DFT results

DFT (r2SCAN) run on Sr₃AgSi₂ (Pnma, orthorhombic) finished: V/N = 30.0 Å³ per atom
DFT (r2SCAN) run on TaNb2Ru (P4/mmm) finished: electric field gradient Vzz at Ta = -15.2 ×10²¹ V/m², EFG asymmetry parameter η at the Ta site = 0.00, abs(CQ) for Ta = 1167 MHz, max. NQR freq. (Ta) = 250 MHz, electric field gradient Vzz at Nb = 1.03 ×10²¹ V/m², EFG asymmetry parameter η at the Nb site = 0.81
DFT (r2SCAN) run on Hf₃Pt₁₂In (P4/mmm, tetragonal) finished: mean imaginary part of the interband dielectric function from 800 to 2500 nm = 19
DFT (r2SCAN) run on Ni₂CuGe₄ (R3̄m, rhombohedral) finished: ρλ product along the least favorable axis = 21.6 ×10⁻¹⁶ Ω m²
DFT (r2SCAN) run on YbAcS3 (Cmcm) finished: magnetic moment = 0.00 μB/atom
r²SCAN+rVV10 run on Ba₆GeP₂ (C2/m, monoclinic) finished: average QTAIM atomic volume of Ba = 43.4 Å^3, average QTAIM atomic volume of Ge = 62.2 Å^3, average QTAIM atomic volume of P = 49.4 Å^3
DFT (r2SCAN) run on Y₈IrGa₂ (C2/m, monoclinic) (remark: metallic, and in good metals electrons carry most of the heat) finished: Pugh's ductility index (B/G) = 2.12, longitudinal sound velocity vL = 4.01 km/s, transverse elastic wave velocity vt = 2.16 km/s, average acoustic velocity = 2.41 km/s, θD = 239 K, theoretical minimum κL = 0.52 W/(m K)
r²SCAN+rVV10 run on Na₃SbTe₃ (P2₁3, cubic) finished: average partial charge on sodium by Bader partitioning = 0.85 e, average partial charge on antimony by Bader partitioning = 0.50 e, average partial charge on tellurium by Bader partitioning = -1.01 e
r²SCAN+rVV10 run on Sr₂Bi (I4/mmm, tetragonal) finished: CIELAB lightness L* = 66, CIELAB a* = -1, CIELAB b* (+ yellow, − blue) = -12, colour coordinate C* (CIELAB) = 12
r²SCAN+rVV10 run on CsNaBaBr₄ (P2₁/m, monoclinic) finished: V/N = 38.0 Å³ per atom
DFT (r2SCAN) run on Sc2InAl2 (Cmmm) finished: volume-specific absorption cross-section σ_abs/V of a small sphere in H₂O (400–700 nm) = 14 μm²/μm³, volume-specific absorption cross-section σ_abs/V of a small sphere in H₂O (700–1350 nm) = 5.2 μm²/μm³
DFT (r2SCAN) run on ScFeNiP₂ (I4̄m2, tetragonal) finished: magnetic polarization J = 0.29 T, spin polarization at the Fermi level = -2 %